Simulation summary

Crystal, Method, Remark, ΔVt [V], Thickness increment Δt [Å], per-cation energy referenced to the corresponding crystalline oxide [eV]
"a-SiO2/(U,Ac)O_x/a-HfO2 (U:Ac = 75:25 in the interlayer)", r²SCAN, a learned potential made the glass, -0.412, 3.92, -0.005